DFT results

Q: What does DD-PBE0 on HSE06 geometries give for a Sn substitutional on Si in β-Si3N4 (P63/m) (charge -1, spin 1/2, about Cs symmetry) (remark: this charge is never the stable one)?
A: The summed spin population Σρ(N) is 0.54 electrons, the summed spin population Σρ(Si) is 0.05 electrons and the summed spin population Σρ(Sn) is 0.41 electrons.